With Boltzmann equation in r2SCAN, with Y's mass set to 175, we obtain for scheelite-type yttrium orthovanadate (temperature: 300, grain: 20, mass of: Y, mass: 175.0) a mean lattice thermal conductivity in grains of 20 nm at 300 K by the Boltzmann equation in r2SCAN, with one element's mass changed of 2.88 W/(m K).
Calculations on triclinic yttrium gallium oxide (Y$_{4}$Ga$_{4}$O$_{11}$) (space group P1) (temperature: 300, grain: 20, mass of: Ga, mass: 27.0) with Boltzmann equation in r2SCAN, with Ga's mass set to 27 yield a mean lattice thermal conductivity in grains of 20 nm at 300 K by the Boltzmann equation in r2SCAN, with one element's mass changed of 1.97 W/(m K).
With Boltzmann equation in r2SCAN, with Ca's mass set to 24.3, we obtain for rhombohedral calcium gallium oxide (CaGa$_{10}$O$_{16}$) (space group R3m) (temperature: 300, grain: 20, mass of: Ca, mass: 24.3) a mean lattice thermal conductivity in grains of 20 nm at 300 K by the Boltzmann equation in r2SCAN, with one element's mass changed of 2.11 W/(m K).
With Boltzmann equation in r2SCAN, with Mg's mass set to 9, we obtain for orthorhombic magnesium zinc sulfide (MgZn$_{2}$S$_{3}$) (space group Cmc2$_{1}$) (temperature: 300, grain: 20, mass of: Mg, mass: 9.0) a mean lattice thermal conductivity in grains of 20 nm at 300 K by the Boltzmann equation in r2SCAN, with one element's mass changed of 2.54 W/(m K).
With Boltzmann equation in r2SCAN, with V's mass set to 180.9, we obtain for Zn2VN3 (space group Cmc21) (temperature: 300, grain: 20, mass of: V, mass: 180.9) a mean lattice thermal conductivity in grains of 20 nm at 300 K by the Boltzmann equation in r2SCAN, with one element's mass changed of 7.11 W/(m K).
With Boltzmann equation in r2SCAN, with Hg's mass set to 24.3, we obtain for HgBeTe2 (space group I-42d) (temperature: 300, grain: 20, mass of: Hg, mass: 24.3) a mean lattice thermal conductivity in grains of 20 nm at 300 K by the Boltzmann equation in r2SCAN, with one element's mass changed of 1.68 W/(m K).
With Boltzmann equation in r2SCAN, with Ta's mass set to 49, we obtain for wolframite InTaO4 (space group P2/c) (temperature: 300, grain: 20, mass of: Ta, mass: 49.0) a mean lattice thermal conductivity in grains of 20 nm at 300 K by the Boltzmann equation in r2SCAN, with one element's mass changed of 4.40 W/(m K).
Calculations on rhombohedral zinc gallium aluminum oxide (Zn$_{3}$GaAlO$_{6}$) (space group R3m) (temperature: 300, grain: 20, mass of: Ga, mass: 114.8) with Boltzmann equation in r2SCAN, with Ga's mass set to 114.8 yield a mean lattice thermal conductivity in grains of 20 nm at 300 K by the Boltzmann equation in r2SCAN, with one element's mass changed of 5.21 W/(m K).
Calculations on triclinic ordered SrHf$_{0.75}$Ti$_{0.25}$O$_{3}$ (space group P$\bar{1}$) (temperature: 300, grain: 20, mass of: Ti, mass: 178.5) with Boltzmann equation in r2SCAN, with Ti's mass set to 178.5 yield a mean lattice thermal conductivity in grains of 20 nm at 300 K by the Boltzmann equation in r2SCAN, with one element's mass changed of 2.08 W/(m K).
Calculations on cubic calcium hafnium sulfide (Ca$_{6}$HfS$_{8}$) (space group Fm$\bar{3}$m) (temperature: 300, grain: 20, mass of: S, mass: 16.0) with Boltzmann equation in r2SCAN, with S's mass set to 16 yield a mean lattice thermal conductivity in grains of 20 nm at 300 K by the Boltzmann equation in r2SCAN, with one element's mass changed of 2.09 W/(m K).
Calculations on monoclinic Al$_{2}$O$_{7}$Si$_{2}$ (space group P2$_{1}$/c) (temperature: 300, grain: 20, mass of: Al, mass: 69.7) with Boltzmann equation in r2SCAN, with Al's mass set to 69.7 yield a mean lattice thermal conductivity in grains of 20 nm at 300 K by the Boltzmann equation in r2SCAN, with one element's mass changed of 4.28 W/(m K).
Calculations on Be4Se3S (space group P-4m2) (temperature: 300, grain: 20, mass of: S, mass: 48.9) with Boltzmann equation in r2SCAN+rVV10, with S's mass set to 48.9 yield a mean lattice thermal conductivity in grains of 20 nm at 300 K by the Boltzmann equation in r2SCAN, with one element's mass changed of 10.13 W/(m K).
Calculations on ilmenite-type zinc metagermanate (temperature: 300, grain: 20, mass of: Zn, mass: 24.3) with Boltzmann equation in r2SCAN, with Zn's mass set to 24.3 yield a mean lattice thermal conductivity in grains of 20 nm at 300 K by the Boltzmann equation in r2SCAN, with one element's mass changed of 5.00 W/(m K).
Calculations on tetragonal magnesium zinc platinum oxide (MgZnPtO$_{4}$) (space group P4$_{1}$22) (temperature: 300, grain: 20, mass of: Pt, mass: 24.3) with Boltzmann equation in r2SCAN, with Pt's mass set to 24.3 yield a mean lattice thermal conductivity in grains of 20 nm at 300 K by the Boltzmann equation in r2SCAN, with one element's mass changed of 4.60 W/(m K).
With Boltzmann equation in r2SCAN, with Mg's mass set to 65.4, we obtain for orthorhombic MgGeN2 (space group Pna21) (temperature: 300, grain: 20, mass of: Mg, mass: 65.4) a mean lattice thermal conductivity in grains of 20 nm at 300 K by the Boltzmann equation in r2SCAN, with one element's mass changed of 8.19 W/(m K).
Calculations on ZnAl2SnP4 (space group I-42m) (temperature: 300, grain: 20, mass of: Al, mass: 114.8) with Boltzmann equation in r2SCAN, with Al's mass set to 114.8 yield a mean lattice thermal conductivity in grains of 20 nm at 300 K by the Boltzmann equation in r2SCAN, with one element's mass changed of 5.07 W/(m K).
With Boltzmann equation in r2SCAN, with Sn's mass set to 28.1, we obtain for triclinic aluminum tin oxide (Al$_{2}$SnO$_{5}$) (space group P$\bar{1}$) (temperature: 300, grain: 20, mass of: Sn, mass: 28.1) a mean lattice thermal conductivity in grains of 20 nm at 300 K by the Boltzmann equation in r2SCAN, with one element's mass changed of 4.60 W/(m K).
Calculations on zinc rhodium oxide spinel (temperature: 300, grain: 20, mass of: Rh, mass: 45.0) with Boltzmann equation in r2SCAN, with Rh's mass set to 45 yield a mean lattice thermal conductivity in grains of 20 nm at 300 K by the Boltzmann equation in r2SCAN, with one element's mass changed of 7.63 W/(m K).
Calculations on monoclinic As$_{4}$Ba$_{3}$Si$_{2}$ (space group C2/c) (temperature: 300, grain: 20, mass of: Ba, mass: 87.6) with Boltzmann equation in r2SCAN+rVV10, with Ba's mass set to 87.6 yield a mean lattice thermal conductivity in grains of 20 nm at 300 K by the Boltzmann equation in r2SCAN, with one element's mass changed of 1.01 W/(m K).
With Boltzmann equation in r2SCAN, with Mg's mass set to 118.7, we obtain for MgSn(BO3)2 (space group R-3) (temperature: 300, grain: 20, mass of: Mg, mass: 118.7) a mean lattice thermal conductivity in grains of 20 nm at 300 K by the Boltzmann equation in r2SCAN, with one element's mass changed of 4.34 W/(m K).
Calculations on tetragonal mercury tin selenide (Hg$_{2}$SnSe$_{4}$) (space group I$\bar{4}$) (temperature: 300, grain: 20, mass of: Hg, mass: 89.0) with Boltzmann equation in r2SCAN+rVV10, with Hg's mass set to 89 yield a mean lattice thermal conductivity in grains of 20 nm at 300 K by the Boltzmann equation in r2SCAN, with one element's mass changed of 0.69 W/(m K).
Calculations on ilmenite-type magnesium metagermanate (space group R$\bar{3}$) (temperature: 300, grain: 20, mass of: Mg, mass: 65.4) with Boltzmann equation in r2SCAN, with Mg's mass set to 65.4 yield a mean lattice thermal conductivity in grains of 20 nm at 300 K by the Boltzmann equation in r2SCAN, with one element's mass changed of 4.82 W/(m K).